Simulation summary

## Al3PSbAs (Cm)
DFT (PBE) results
volume per atom: 24.6 A^3/atom

## VTl3Se3S (R3m)
MACE-MPA-0 (machine-learned potential) results
volume per atom: 29.1 A^3/atom